First-principles data

formula  space group  system  theory  remark  incompressibility [GPa]  measured
Ir1 Nb5  C2/m, monoclinic  -  PET-MAD-S 1.6 (machine-learned potential)  -  147  -
S5 Se3 Sn2 Ti2  P3m1, trigonal  -  PET-OMat-S+D3(BJ) (machine-learned potential)  -  41  -
Ag2 Bi2 Cu1 Fr3  P-1, triclinic  P-1 atomic arrangement with 33% mixed pairs  PET-MAD-S 1.6 (machine-learned potential)  -  18  -
RuCo4Al5  P4/mmm  -  PBEsol  -  197  -
In2BiSb  P-4m2  -  LDA  -  43  -
Ag1 Co2 Ni1 Rh2  Amm2, orthorhombic  -  SevenNet-0 (machine-learned potential)  -  196  -
In1 Mn4 Ti1  F-43m, cubic  -  r2SCAN  doubtful  86  -
Au3 Mn1  Pm-3m, cubic  -  PBEsol  not the ground state  155  -
In2 Mg1 Sn2 Zn1  Ibam, orthorhombic  -  PET-OMat-S (machine-learned potential)  -  39  -
N8 Ta5 V3  Amm2, orthorhombic  -  PBEsol  -  354  -
Ag4 Cu5  I4/mmm, tetragonal  -  MACE-MPA-0 (machine-learned potential)  -  99  -
Al1 Ga1 P1 Sb1  Pmc21, orthorhombic  keeping the GaAlAsSb lattice  PET-OMat-S (machine-learned potential)  -  43  -
Bi2 Cu2 Sb1 Sn1  Cm, monoclinic  -  PET-MAD-S 1.6 (machine-learned potential)  -  60  -
Fe3Se  Cmcm  -  r2SCAN  -  99  -
Al2 O6 Sr1 Zr1  P4/mmm, tetragonal  -  rigid-ion Morse (force field)  -  206  -
Fe2 Mn1  P-3m1, trigonal  -  MACE-MPA-0 (machine-learned potential)  -  114  -
Fe5Co2  C2/m  -  MACE-MPA-0 (machine-learned potential)  -  210  -
Co4 Ni5  I4/mmm, tetragonal  -  EAM (force field)  -  180  -
FeS (iron(II) sulfide)  P63/mmc, hexagonal  -  PBEsol  -  204  FeS (troilite): bulk modulus 82 GPa (single crystal, isothermal, diamond-anvil XRD)
C1 Pb3 Si6  Imm2, orthorhombic  -  PET-OMAD-S (machine-learned potential)  -  67  -
Cr1 W1 Zr10  P-1, triclinic  -  PBEsol  -  104  -
Mn14FeGa  Amm2  -  SevenNet-0 (machine-learned potential)  -  218  -
Cd1 S4 Sc2  R-3m, rhombohedral  -  PET-MAD-S 1.6+D3(BJ) (machine-learned potential)  -  49  -
Pd2AuCuSn4  P-3m1  -  HSE06  -  99  -
Cr2 Fe1 Ga1 N1  P4/mmm, tetragonal  -  r2SCAN  -  100  -
Ta1 W5 Zr4  P4/mmm, tetragonal  -  PET-MAD-S 1.6 (machine-learned potential)  -  137  -
Cd5 Hg1 S1 Se5  P3m1, trigonal  -  Stillinger-Weber (force field)  -  55  -
F6 Na1 Pt1 Tl2  I4/mmm, tetragonal  -  SevenNet-0 (machine-learned potential)  doubtful  37  -
Ta3Ru4Zn  R-3m  -  r2SCAN  -  259  -
Ag1 Co2 Ni1  P21/m, monoclinic  -  PBEsol  -  184  -
As1 In2 P1  P3m1, trigonal  -  PBEsol  -  60  -
Ga1 Na1 O8 W2  P-3m1, trigonal  -  PET-OMAD-S (machine-learned potential)  -  52  -